{"formula": "rhombohedral CsGeBr3", "sg": "R3m", "xc": "DFT (r2SCAN)", "lattice constant of the cubic crystal in r2SCAN [Å]": 5.542, "lowest polar frequency in r2SCAN [cm⁻¹, negative if imaginary]": -113, "depth of the deepest polar well in r2SCAN [meV per formula unit]": 112.6, "polarisation at the well's bottom in r2SCAN [μC/cm²]": 30.1, "polar mode's effective charge in r2SCAN [e]": 8.09}